First-principles data

We ran r2SCAN ΔSCF on r2SCAN+rVV10 geometries on a Cl atom (in Cl3H2HfO3Zr; bonded to Zr; accepting an H bond from O; one of 3 alike) of the adsorbed product of the step Hf-O-H* + ZrCl4 → Hf-O-ZrCl3* + HCl (earlier: HfCl4 binds at O-H and loses Cl as HCl, then H2O replaces the grafted group's Cl with OH, releasing HCl (three times)) on SiO$_{2}$(101) (α-cristobalite, single SiOH: 4.9 nm⁻²) (at a coverage of 0.61/nm²) (remark: not checked against measurements; the product may have lower forms) and found that its chemical shift ΔE$_{b}$ of the chlorine 2p3/2 binding energy relative to chlorine bonded to zirconium in ZrCl$_{4}$ vapour is -1.41 eV, its initial-state component of the Cl 2p3/2 binding energy shift with respect to Cl bound to Zr in gaseous ZrCl$_{4}$ is -0.75 eV and its final-state contribution to the Cl 2p3/2 core-level shift relative to Cl bonded to Zr in gas-phase ZrCl$_{4}$ is -0.66 eV. When an In atom (bonded to 6 O; 3.63 Å from the defect) at an O vacancy holding one H (charge +1; as H on metal; the missing O was bonded to 2 In and 2 Ga; nearest metals Ga at 2.0 Å, In at 2.1 Å, Ga at 2.3 Å, In at 2.7 Å and Ga at 3.3 Å) in amorphous In-Ga oxide (In:Ga = 3:1) is calculated with r²SCAN (remark: such values missed their lab check, which had only other elements; a learned potential made the glass), the ¹¹⁵In quadrupole coupling C_Q (eQV_zz/h) is -97 MHz and the EFG asymmetry parameter η is 0.69. When electron-impact ion-pair formation from gas-phase Mg(SiH$_{3}$)$_{2}$ yielding Mg(SiH$_{3}$)⁺ and SiH$_{3}$⁻ is calculated with PBE0-D3(BJ)//ωB97X-D3(BJ) (remark: not checked against measurements), the thermochemical threshold at 0 K is 7.65 eV. We ran PBEsol on Mo at the Σ13 (31-40)[0001] STGB in hcp Ru (0.83 nm² per solute atom) (remark: the same calculation in r2SCAN missed its lab check) and found that its solute binding energy at the most stable site relative to a substitutional site in bulk Ru, negative if bound is -0.44 eV. We ran r²SCAN on an In atom (bonded to 5 O; 2.97 Å from the defect) at an O vacancy (charge +2; the missing O was bonded to 1 Ga and 2 Zn; nearest metals Ga at 2.5 Å, Zn at 2.8 Å, Zn at 2.9 Å, In at 3.0 Å and Ga at 3.7 Å) in a-InGaZnO$_{4}$ at a low density of 4.75 g/cm³ (remark: not checked against measurements; a learned potential made the glass; without the cell's charged background, about 0.2 eV higher per unit of positive charge; with the core hole its sign may differ) and found that its In 1s binding energy shift in the initial-state approximation, relative to the In mean in the pristine film is 0.59 eV and its In 1s BE shift (initial state only, same atom, defective minus pristine) is 0.52 eV. When the (310) surface of CoSi2 [Fm-3m] is calculated with rev-vdW-DF2 (remark: not checked against measurements), the surface energy σ is 2.30 J/m2. When the point defect $\mathrm{La_{Al}}$ in alpha-Al$_{2}$O$_{3}$ (charge +1, spin 1/2, about C1 symmetry, nucleus: Al with 6 O at 1.78 to 2.05 Å, 2.01 Å from the atom with the most spin) is calculated with DD-PBE0 on HSE06 geometries (remark: the isotropic part lacks core polarization), the isotropic hyperfine parameter a for ²⁷Al is -13.1 MHz and the ²⁷Al anisotropic hyperfine constant b (A∥ = a + 2b) is 0.59 MHz. We ran optB88-vdW//rev-vdW-DF2 on the surface reaction SiClCH₃(a) → SiCH₃(a) + Cl(a) on the Si termination of TiSi(210) (unit cell axes b < c < a) (remark: the same calculation in rev-vdW-DF2 missed its lab check) and found that its forward barrier E$_{a}$,fwd, referenced to the adsorbed reactant is 0.22 eV. We ran BEEF-vdW on rescaled rev-vdW-DF2 geometries on Cu in place of one Rh atom 0.5 Å below the Si-terminated MnP-type RhSi(011) surface (axes b < a < c) (remark: the same calculation in rev-vdW-DF2 missed its lab check on pure metals) and found that its E$_{f}$(Cu_Rh) with respect to solid Cu and Rh is 1.27 eV and its energy of the impurity at this site relative to the same kind of site 3.3 Å deep (negative means more stable here) is -0.26 eV. We ran r2SCAN ΔSCF on r2SCAN+rVV10 geometries on a C atom (bonded to 3 H and Ga; one of 3 alike) of intact adsorbed GaMe3 on NH$_{2}$/NH-terminated a-Si$_{3}$N$_{4}$ (4.3 NH$_{2}$ nm⁻², 4.3 NH nm⁻²) (at a coverage of 0.86/nm²) (remark: its lab check passed, but had no case like this; one small patch, and a learned potential made the glass; the surface is metastable, as it has a lower form) and found that its C 1s core-level binding energy (CLBE, from the surface's pre-adsorption vacuum level, aligned to one measured peak) is 287.30 eV. When the point defect $\mathrm{Al_{Si}}$ in sinoite (Si$_{2}$N$_{2}$O) (charge +1, spin 1, about C1 symmetry, nucleus: Si with 1 O at 1.61 Å and 3 N at 1.70 to 1.76 Å, 1.76 Å from the atom with the most spin) is calculated with HSE06 (remark: the isotropic part lacks core polarization), the isotropic ²⁹Si hyperfine parameter A$_{iso}$ is 12.7 MHz and the ²⁹Si anisotropic hyperfine parameter b (with A∥ = a + 2b) is -0.24 MHz. When gaseous PtBr3 (name: platinum tribromide) is calculated with ωB97M-V//ωB97X-D3(BJ), the weight of Br-centered 4p orbitals in the vertical-ionization hole orbital is 69 %, the weight of Pt-centered 5d orbitals in the vertical-ionization hole orbital is 31 % and the r$_{rms}$ of the orbital vacated on vertical ionisation is 2.3 Å. When gaseous SnH(OMe)⁺ (doublet, cation of: hydrido(methoxo)tin) is calculated with ωB97X-D3(BJ), the Hirshfeld charge on Sn is 0.95 e, the net Hirshfeld charge on the single-atom hydrogen ligand of the central tin is 0.04 e, the total Hirshfeld charge of the OCH₃ ligand is 0.01 e, the Hirshfeld spin on Sn is 0.54, the Hirshfeld spin population on the terminal H atom bonded to the central Sn is 0.22 and the Hirshfeld spin population on the methoxy ligand is 0.24. We ran ωB97M-V//ωB97X-D3(BJ) on the gas-phase dissociation Si(GeH3)Cl3 → Si(GeH3)Cl2 + Cl (remark: not checked against measurements) and found that its BDE at 0 K is 4.65 eV. We ran r2SCAN-D4//ωB97X-D3(BJ) on the gas-phase dissociative ionization e⁻ + FCO → CF⁺ + O + 2 e⁻ (remark: not checked against measurements) and found that its thermochemical threshold at 0 K is 16.56 eV. When the reaction Hf(NMe2)4 → C8H23HfN4* + H* (by C-H scission; Hf(NMe2)4 = tetrakis(dimethylamido)hafnium) at a full inhibitor layer of 3-hexyne (bound by hexyne → C6H9* + ½ H2; 2.7 per nm²) on bare copper(111) (simulation cell cross-section 1.48 nm²) is calculated with optB88-vdW//r2SCAN+rVV10 (remark: not checked against measurements; a product has no bond to the surface, and might desorb; the inhibitors move aside, over an unknown barrier), the reaction energy to the adsorbed products, relative to the separated reactants is 0.62 eV. When the gas-phase ion-pair formation e⁻ + CuMe2 → CuMe⁺ + CH3⁻ + e⁻ is calculated with ωB97M-V//ωB97X-D3(BJ) (remark: not checked against measurements), the thermochemical threshold at 0 K is 9.74 eV. We ran B2GP-PLYP-D3(BJ)//ωB97X-D3(BJ) on the gas-phase dissociation Sn(OH)(dmamp) → Sn(OH) + dmamp (dmamp: 1-dimethylamino-2-methyl-2-propoxo) (remark: not checked against measurements) and found that its BDE at 0 K is 4.42 eV. When one CO2 molecule in amorphous-phase Si$_{4}$O$_{5}$N$_{2}$ (at the bottleneck of one cell, ring of 7 Si, 3 N and 4 O atoms, centered 2.2 Å from the nearest atom of the unperturbed glass, shortest contact O–O 2.42 Å) is calculated with r2SCAN+rVV10 (remark: a learned potential made the glass; for the intact gas, which may also react with the glass), the hopping distance for the barrier crossing is 7.3 Å, the largest net atomic displacement in the glass network on barrier crossing is 0.2 Å, the E$_{TS}$ − E(shallower site) for that single hop at coarser settings is 1.81 eV and the activation energy for that single hop out of the deeper well (coarser computational settings) is 2.96 eV. We ran r2SCAN+rVV10 on divacancy formed by removing one Mo atom and an adjacent S atom from a freestanding 2H-MoS$_{2}$ monolayer (remark: not checked against measurements) and found that its association energy (neutral defects, isolated defects minus complex) is 2.21 eV. We ran CCSD(T)//ωB97X-D3(BJ) on GeF(OH)$_{2}$⁻ formation by electron attachment to gas-phase GeF$_{2}$(OH)$_{2}$ with loss of a neutral fluorine atom (remark: not checked against measurements) and found that its thermochemical threshold at 0 K is 2.65 eV. When a Zn atom (bonded to 4 O; 2.87 Å from the defect) at interstitial H (charge -1; as a hydroxyl; nearest metals Zn at 2.2 Å, Zn at 2.3 Å, In at 2.5 Å, Zn at 2.7 Å and Zn at 2.9 Å) in amorphous indium gallium zinc oxide with an atomic ratio of In:Ga:Zn = 1:1:4 is calculated with r²SCAN (remark: such values missed their lab check; a learned potential made the glass; metals trap two of the electrons, and in HSE06 such forms are almost never as stable as charge +1; includes a lasting rearrangement of the glass), the electric quadrupole interaction constant C_Q(⁶⁷Zn) is 37.6 MHz and the EFG asymmetry parameter η is 0.12. We ran RPBE//r2SCAN+rVV10 on the etch step (*Si)SiF3 + H2O(g) → *SiH + SiF3(OH)(g) (H2O breaking the last Si-Si back bond; once the site has reacted with 2 F2) on Si(100)-(2×1), with one F on each dimer atom (1.18 nm² cell) (remark: not checked against measurements; may include the relief of strain in an etched pit) and found that its energy of the separated products relative to the separated reactants is -1.77 eV, its ΔE$_{rxn}$ from isolated reactants to adsorbed products (before desorption) is -1.52 eV and its desorption energy of the gas-phase product is -0.24 eV. When the gas-phase dissociative ionization e⁻ + SnHMe → SnH⁺ + CH3 + 2 e⁻ is calculated with r2SCAN-D4//ωB97X-D3(BJ) (remark: not checked against measurements), the thermochemical threshold at 0 K is 9.58 eV.